Calculations on InGa4AlAs3N3 in P1 with r²SCAN yield an E_mix (ref. InGa4AlN6 and InGa4AlAs6, both P3) of 208.0 meV/atom.